DFT results

We ran r2SCAN on EuClF (P4/nmm) and found that its minimum Eu–F interatomic distance is 2.50 Å and its minimum Eu–Cl interatomic distance is 3.07 Å. When cubic NiP2 is calculated with r2SCAN, the d_NN(P–P) is 2.18 Å and the minimum Ni–P interatomic distance is 2.27 Å. We ran r2SCAN on LaPdSbO6 (P312) and found that its minimum Sb–O interatomic distance is 1.99 Å, its minimum Pd–O interatomic distance is 2.00 Å and its minimum La–O interatomic distance is 2.44 Å. When Ba3Lu4O9 (R32) is calculated with r2SCAN, the minimum Lu–O interatomic distance is 2.16 Å and the minimum Ba–O interatomic distance is 2.70 Å. When Sc3S (Cmcm) is calculated with r2SCAN, the minimum Sc–S interatomic distance is 2.67 Å. When KLi6TaO6 (R-3m) is calculated with r2SCAN, the minimum Li–O interatomic distance is 1.94 Å, the minimum Ta–O interatomic distance is 2.01 Å and the minimum K–Li interatomic distance is 2.94 Å. When LaRh2P2 (P4/nmm) is calculated with r2SCAN, the minimum Rh–P interatomic distance is 2.35 Å and the minimum La–P interatomic distance is 3.13 Å. We ran r2SCAN on CsZn4P3 (P4/mmm) and found that its minimum Zn–P interatomic distance is 2.39 Å and its minimum Cs–P interatomic distance is 3.72 Å. We ran r2SCAN+U on LaCo3O6 (C2/m) and found that its minimum Co–O interatomic distance is 1.91 Å and its minimum La–O interatomic distance is 2.42 Å. When (NH4)2NaGaF6 (Fm-3m) is calculated with r2SCAN, the minimum N–H interatomic distance is 1.02 Å, the minimum Ga–F interatomic distance is 1.90 Å and the minimum Na–F interatomic distance is 2.34 Å. When Fe2Si (P-3m1) is calculated with r2SCAN, the minimum Fe–Si interatomic distance is 2.35 Å and the d_NN(Fe–Fe) is 2.41 Å. When Rb2KCrF6 (I4/m) is calculated with r2SCAN+U, the minimum Cr–F interatomic distance is 1.90 Å, the minimum K–F interatomic distance is 2.46 Å and the minimum Rb–F interatomic distance is 2.78 Å.